First-principles data

* α-cristobalite SiO$_{2}$(101) with a single-silanol surface concentration of 4.9 × 10¹⁴ cm⁻², reaction O-Zr(NMe2)3* + N2H4 → O-Zr(NMe2)2(NHNH2)* + HNMe2 (co-reactant's ligand exchange; following O-H* + Zr(NMe2)4 → O-Zr(NMe2)3* + HNMe2; the grafted Zr is bonded to one O and one OH of the surface), slab area 1.63 nm² per cell: transition-state theory on HSE06-D3(BJ)//r2SCAN+rVV10 with a ωB97M-V cluster correction (remark: r2SCAN+rVV10 missed its lab check on barriers; a barrierless path may exist; the starting surface has a lower form) decadic logarithm of the unimolecular rate constant (s⁻¹) for reaction of the adsorbed complex at 100 °C 2.8, decadic logarithm of the unimolecular rate constant (s⁻¹) for reaction of the adsorbed complex at 200 °C 5.0, decadic logarithm of the unimolecular rate constant (s⁻¹) for reaction of the adsorbed complex at 300 °C 6.4, decadic logarithm of the unimolecular rate constant (s⁻¹) for reaction of the adsorbed complex at 400 °C 7.4